First-principles data

r2SCAN ΔSCF on r2SCAN+rVV10 geometries predicts that an N atom (in C8H24N4Ta; bonded to 2 C and Ta; N-C 1.45 to 1.46 Å, N-Ta 2.02 Å) of the adsorbed product of the step Ta(NMe2)5 → Ta(NMe2)4* + NMe2* on clean monoclinic HfO2(-111) surface (adsorbed at a surface density of 0.76 × 10¹⁴ per cm²) (remark: not checked against measurements; the product may have lower forms) has a core-level N 1s binding-energy shift relative to N bonded to 2 C and Ta in gaseous Ta(NMe2)5, a mean over 5 such atoms of 0.39 eV, an initial-state part of the N 1s shift relative to N bonded to 2 C and Ta in gaseous Ta(NMe2)5, a mean over 5 such atoms of 1.44 eV and a screening part of the nitrogen 1s chemical shift, ref. N bound to 2 C and Ta in gaseous PDMAT, averaged over 5 such atoms of -1.05 eV.
r2SCAN ΔSCF on r2SCAN+rVV10 geometries gives an N atom (in a molecule with no bond to the surface; bonded to 2 H and C; accepting an H bond from O) of intact adsorbed BuNH2 on (101)-oriented α-cristobalite SiO2 with surface concentrations of 2.4 × 10¹⁴ OSi(CH3)3/cm² and 2.4 × 10¹⁴ OH/cm² (adsorbed at a surface density of 0.61 × 10¹⁴ per cm²) (remark: not checked against measurements; one of several forms of this termination) a core-level N 1s binding-energy shift (relative to N bonded to 2 H and C in gaseous BuNH2) of -0.63 eV, an initial-state part of the N 1s shift (relative to N bonded to 2 H and C in gaseous BuNH2) of 0.65 eV and a final-state (screening) part of the N 1s shift (relative to N bonded to 2 H and C in gaseous BuNH2) of -1.28 eV.
r2SCAN ΔSCF on HSE06 geometries predicts that an N atom (bonded to 2 Si at 1.73 to 1.74 Å and 1 Ga at 1.88 Å; 2.9 Å from the defect's centre; 1.1 Å into the amorphous Si3N4 from the interface at the metal face (0001) of Al0.25Ga0.75N) at an N dangling bond (backed by two Si and one Ga) (charge -1; 1.3 Å into the amorphous Si3N4 from the interface at the metal face (0001) of Al0.25Ga0.75N) in a stack of Si3N4 on the polar planes of Al0.25Ga0.75N (remark: atoms' shifts narrowly missed their lab check; one small model of the interface) has a N 1s core-level shift relative to the same atom in the defect-free structure of -0.56 eV.
r2SCAN ΔSCF gives the complex formed by Ge replacing Si and Ge replacing Si in β-silicon nitride (charge -2, atom: N with 1 Si at 1.68 Å and 2 Ge at 1.78 to 1.97 Å, 1.8 Å from the defect) (remark: such values missed their lab check) a nitrogen 1s core-electron binding energy minus its value at the same site in the defect-free lattice of -1.99 eV, a N 1s core-level binding energy shift relative to the average over N sites in the perfect crystal of -1.89 eV, a N 1s initial-state CLS vs. the equivalent site in defect-free bulk of -1.49 eV and a ΔE_B(N 1s) due to final-state effects (vs. the same site in the pristine host) of -0.50 eV.
r2SCAN ΔSCF gives the complex formed by a N-site vacancy and Ga replacing Al in wurtzite aluminum nitride (P63mc, no. 186) (charge +3, atom: N with 1 Ga at 1.86 Å and 3 Al at 1.89 to 1.93 Å, 1.9 Å from the defect) (remark: such values missed their lab check) an E_B(N 1s) − E_B(N 1s, perfect crystal) of 1.72 eV, an initial-state term of ΔE_B(N 1s) (defective minus perfect crystal) of 1.97 eV and a final-state contribution to the N 1s core-level shift relative to the perfect crystal of -0.25 eV.
PBEsol ΔSCF on r2SCAN+rVV10 geometries predicts that an N atom (bonded to 3 H, and to Si of the surface) of intact adsorbed NH3 on bare Si0.5Ge0.5(100) slab with surface dimers buckled in a p(2 × 2) pattern (adsorbed at a surface density of 0.82 × 10¹⁴ per cm²) (remark: not checked against measurements; one random arrangement of the alloy) has a N 1s core-level shift with respect to N bound to 3 H atoms in gaseous NH3 of 1.00 eV.
r2SCAN ΔSCF on HSE06 geometries predicts that an N atom (bonded to 4 Ga at 1.92 to 1.97 Å; 3.2 Å from the defect's centre; 4.2 Å into the GaN from the interface at the Ga face (0001) of GaN) at an N vacancy (charge -1; 4.2 Å into the GaN from the interface at the Ga face (0001) of GaN) in a stack of pseudomorphic Al0.25Ga0.75N/GaN(0001) (remark: atoms' shifts narrowly missed their lab check; one small model of the interface; the alloy is an ordered stand-in) has a N 1s core-level shift relative to the same atom in the defect-free structure of -0.60 eV.
r2SCAN ΔSCF on r2SCAN+rVV10 geometries predicts that an N atom (in C11H24HfN3, which has no bond to the surface; bonded to H, 2 C and Hf) of reacted HfCp(NMe2)3 (turned into C11H24HfN3 (with H from the slab, with no bond to the surface)) on Ru(0001), with a full layer of H in fcc hollows (coverage 0.99 per nm²) (remark: not checked against measurements; other products may be lower; the hole is probably overscreened in this small cell; a charge-transfer final state, so the main line may lie higher) has a core-level N 1s binding-energy shift (relative to N bonded to 2 C and Hf in gaseous HfCp(NMe2)3, a mean over 3 such atoms, after adding the adsorbate-free surface's work function) of 3.03 eV and a final-state (screening) part of the N 1s shift (relative to N bonded to 2 C and Hf in gaseous HfCp(NMe2)3, a mean over 3 such atoms, after adding the adsorbate-free surface's work function) of -1.24 eV.
PBEsol ΔSCF on r2SCAN+rVV10 geometries predicts that an N atom (in C6H18N3Ta; bonded to 2 C and Ta; one of 3 alike) of the adsorbed product of the step O-H* + O-Ta(NMe2)4* → (O)2Ta(NMe2)3* + HNMe2 (earlier: Ta(NMe2)5 binds at O-H and loses NMe2 as HNMe2) on Ta2O5 (amorphous, 4.7 surface OH per nm²) (adsorbed at a surface density of 0.79 × 10¹⁴ per cm²) (remark: not checked against measurements; one small patch, and a learned potential made the glass; the surface is metastable, as it has a lower form; the product may have lower forms) has a core-level N 1s binding-energy shift relative to N bonded to 2 C and Ta in gaseous Ta(NMe2)5, a mean over 5 such atoms of 0.67 eV.
HSE06 ΔSCF predicts that an N atom (bonded to 3 Si at 1.74 to 1.85 Å; 3.0 Å from the defect's centre; 2.0 Å into the amorphous Si4O5N2 from the interface) at an N vacancy (charge +1; 1.6 Å into the amorphous Si4O5N2 from the interface) in a stack of Si4O5N2/Si(001) stack (remark: atoms' shifts narrowly missed their lab check; one small model of the interface) has a N 1s binding energy shift relative to the average inside the defect-free amorphous Si4O5N2 of 0.21 eV.
r2SCAN ΔSCF on r2SCAN+rVV10 geometries gives an N atom (in C9H17N2Zr; bonded to 2 C and Zr; accepting an H bond from O; one of 2 alike) of the adsorbed product of the step O-H* + ZrCp(NMe2)3 → O-Zr(C5H5)(NMe2)2* + HNMe2 on hydroxylated hexagonal La2O3(0001) surface at a coverage of 10.0 OH nm⁻² (adsorbed at a surface density of 0.83 × 10¹⁴ per cm²) (remark: not checked against measurements; one of several forms of this termination; the surface is metastable, as it has a lower form; the product may have lower forms; a little less sure, as it converged slowly) a N 1s core-level binding-energy shift relative to N bonded to 2 C and Zr in gaseous ZrCp(NMe2)3, averaged over 3 such atoms of -1.71 eV and a final-state (screening) part of the N 1s shift (relative to N bonded to 2 C and Zr in gaseous ZrCp(NMe2)3, a mean over 3 such atoms) of -0.81 eV.
PBEsol ΔSCF on r2SCAN+rVV10 geometries gives an N atom (in C6H18N3Sn; bonded to 2 C and Sn, and to Ge of the surface; one of 2 alike) of reacted Sn(NMe2)4 (split into C6H18N3Sn (on Ge) and C2H6N (on Ge)) on unpassivated germanium (100) in the p(2×2) tilted-dimer structure (adsorbed at a surface density of 0.78 × 10¹⁴ per cm²) (remark: not checked against measurements; other products may be lower) a ΔE_B(N 1s) vs. gas-phase Sn[N(CH3)2]4 (N bonded to 2 C and Sn) of 0.14 eV.